Computed values

When Y-doped polar orthorhombic ZrO2 (Pca2₁) with Y on 6.25% of cation sites and charge-compensating vacancies on 1.56% of O sites ((111)-oriented film at +1% epitaxial strain, biaxial, one Zr30Y2O63 special quasirandom structure, uniform switching in which polar layers become spacers and vice versa) is calculated with r²SCAN+rVV10 (remark: this method missed its lab check; real films switch at far lower fields), the intrinsic coercive field from max. dE/dP along the path, forward switching is 6.6 MV/cm and the intrinsic coercive field from the maximum slope of the switching path, backward is 4.8 MV/cm.
When polar orthorhombic (Pca21) ZrO2 with Yb on 12.5% of the cation sites and compensating vacancies on 3.12% of the O sites (stress-free, one quasi-random Zr28Yb4O62 cell, uniform polarization reversal through the tetragonal structure) is calculated with r²SCAN+rVV10 (remark: this method missed its lab check; the path passes a structure below both polar states; real films switch at far lower fields), the intrinsic coercive field from max. dE/dP along the path, forward switching is 7.6 MV/cm and the intrinsic coercive field from the maximum slope of the switching path, backward is 8.4 MV/cm.
We ran DFT (LDA) on polar orthorhombic HfO2 doped with 6.25% Si (cation-site basis), dopant-ordered by filling adjacent cation planes perpendicular to the Pca2_1 c axis in turn (zero stress, Hf30Si2O64 supercell, homogeneous polarization switching via the tetragonal phase) (remark: the same calculation in r2SCAN+rVV10 missed its lab check; the tetragonal structure is distorted; real films switch at far lower fields) and found that its intrinsic coercive field from max. dE/dP along the path, forward switching is 10.3 MV/cm and its intrinsic coercive field from the maximum slope of the switching path, backward is 10.3 MV/cm.
We ran r²SCAN+rVV10 on wurtzite-structure AlN with an overall cation-site Y fraction of 8.33% and the dopants placed only in every other basal plane (mechanically free, Al44Y4N48 cell, homogeneous polarity inversion along the layered hexagonal pathway) (remark: this method missed its lab check; real films switch at far lower fields) and found that its intrinsic coercive field from max. dE/dP along the path, forward switching is 31.5 MV/cm and its intrinsic coercive field from the maximum slope of the switching path, backward is 31.6 MV/cm.
We ran r²SCAN+rVV10 on Er-doped polar orthorhombic HfO2 (Pca2₁) with Er on 12.5% of cation sites and charge-compensating vacancies on 3.12% of O sites (stress-free, single Hf28Er4O62 special quasirandom structure, collective polarization reversal through the Pbcm intermediate with oxygen crossing the cation planes) (remark: this method missed its lab check; real films switch at far lower fields) and found that its intrinsic coercive field from max. dE/dP along the path, forward switching is 23.1 MV/cm and its intrinsic coercive field from the maximum slope of the switching path, backward is 29.9 MV/cm.
When wurtzite-type AlN with lutetium substituted on 16.7% of the cation sites ((0001) epitaxial film, biaxial strain of -2%, alloy modelled by one Al40Lu8N48 SQS, spatially uniform P reversal passing through hexagonal BN-like layers) is calculated with DFT (LDA) (remark: the same calculation in r2SCAN+rVV10 missed its lab check; real films switch at far lower fields), the intrinsic coercive field from max. dE/dP along the path, forward switching is 40.2 MV/cm and the intrinsic coercive field from the maximum slope of the switching path, backward is 40.0 MV/cm.
We ran DFT-PBEsol on polar o-ZrO2 with 6.25% of the cations replaced by Ti (biaxially strained (+2%) (111) film, single Zr30Ti2O64 SQS, coherent polarization reversal through the tetragonal structure) (remark: the same calculation in r2SCAN+rVV10 missed its lab check; real films switch at far lower fields) and found that its intrinsic coercive field from max. dE/dP along the path, forward switching is 7.7 MV/cm and its intrinsic coercive field from the maximum slope of the switching path, backward is 8.2 MV/cm.
When polar o-HfO2 with 3.12% of the cations replaced by Ti (stress-free, single Hf31TiO64 special quasirandom structure, collective polarization reversal through the Pbcm intermediate with oxygen crossing the cation planes) is calculated with DFT (LDA) (remark: the same calculation in r2SCAN+rVV10 missed its lab check; real films switch at far lower fields), the intrinsic coercive field from max. dE/dP along the path, forward switching is 17.8 MV/cm and the intrinsic coercive field from the maximum slope of the switching path, backward is 17.8 MV/cm.
When charge-compensated Gd/Si co-doped polar orthorhombic HfO2 (Pca2_1) with Gd on 6.25% and Si on 3.12% of cation sites and vacancies on 1.56% of O sites (unstressed, one Hf29Gd2SiO63 SQS, uniform polarization inversion, polar → tetragonal → reversed polar) is calculated with r²SCAN+rVV10 (remark: this method missed its lab check; real films switch at far lower fields), the intrinsic coercive field from max. dE/dP along the path, forward switching is 10.4 MV/cm and the intrinsic coercive field from the maximum slope of the switching path, backward is 7.8 MV/cm.
When Al-doped polar orthorhombic Hf0.5Zr0.5O2 (Pca2₁) with Al on 6.25% of cation sites and charge-compensating vacancies on 1.56% of O sites ((001) epitaxial film, biaxial strain of 0%, alloy modelled by one Hf15Zr15Al2O63 SQS, spatially uniform switching by oxygen transit through the metal planes, via Pbcm) is calculated with DFT (LDA) (remark: the same calculation in r2SCAN+rVV10 missed its lab check; real films switch at far lower fields), the intrinsic coercive field from max. dE/dP along the path, forward switching is 18.9 MV/cm and the intrinsic coercive field from the maximum slope of the switching path, backward is 15.5 MV/cm.
We ran DFT-PBEsol on polar o-HfO2 (Pca2_1) with a cation sublattice that is 12.5% Ta and 3.12% vacant, the vacancies compensating the Ta (stress-free, single Hf27Ta4O64 special quasirandom structure, collective polarization reversal through the Pbcm intermediate with oxygen crossing the cation planes) (remark: the same calculation in r2SCAN+rVV10 missed its lab check; real films switch at far lower fields) and found that its intrinsic coercive field from max. dE/dP along the path, forward switching is 20.9 MV/cm and its intrinsic coercive field from the maximum slope of the switching path, backward is 22.5 MV/cm.
When wurtzite GaN with Sc on 12.5% of the cation sites (stress-free, one quasi-random Ga42Sc6N48 cell, uniform polarization reversal through the layered hexagonal structure) is calculated with DFT-PBEsol (remark: the same calculation in r2SCAN+rVV10 missed its lab check; real films switch at far lower fields), the intrinsic coercive field from max. dE/dP along the path, forward switching is 31.6 MV/cm and the intrinsic coercive field from the maximum slope of the switching path, backward is 31.6 MV/cm.
We ran r²SCAN+rVV10 on Ce-doped HfO2 in the polar Pca2₁ phase, 12.5% of cation sites, with the dopants aggregated on neighbouring sites (Hf28Ce4O64 simulation cell under stress-free conditions, homogeneous 180° switching with the roles of the ferroelectric and spacer layers reversed) (remark: this method missed its lab check; another path to the same state is lower; real films switch at far lower fields) and found that its intrinsic coercive field from max. dE/dP along the path, forward switching is 14.1 MV/cm and its intrinsic coercive field from the maximum slope of the switching path, backward is 12.9 MV/cm.
We ran r²SCAN+rVV10 on Sc-doped polar orthorhombic ZrO2 (Pca2₁) with Sc on 6.25% of cation sites and charge-compensating vacancies on 1.56% of O sites ((001) epitaxial film, biaxial strain of 0%, alloy modelled by one Zr30Sc2O63 SQS, spatially uniform switching by oxygen transit through the metal planes, via Pbcm) (remark: this method missed its lab check; real films switch at far lower fields) and found that its intrinsic coercive field from max. dE/dP along the path, forward switching is 14.9 MV/cm and its intrinsic coercive field from the maximum slope of the switching path, backward is 14.6 MV/cm.
When wurtzite AlN co-doped with Zn (12.5% of cation sites) and Hf (12.5% of cation sites) (0 GPa, one Al36Zn6Hf6N48 quasirandom supercell, spatially uniform +P to −P switching through P6_3/mmc) is calculated with r²SCAN+rVV10 (remark: this method missed its lab check; real films switch at far lower fields), the intrinsic coercive field from max. dE/dP along the path, forward switching is 21.1 MV/cm and the intrinsic coercive field from the maximum slope of the switching path, backward is 21.6 MV/cm.
We ran r²SCAN+rVV10 on wurtzite-type GaN with scandium substituted on 33.3% of the cation sites ((0001) epitaxial film, biaxial strain of +2%, alloy modelled by one Ga32Sc16N48 SQS, spatially uniform P reversal passing through hexagonal BN-like layers) (remark: this method missed its lab check; real films switch at far lower fields) and found that its intrinsic coercive field from max. dE/dP along the path, forward switching is 19.1 MV/cm and its intrinsic coercive field from the maximum slope of the switching path, backward is 19.1 MV/cm.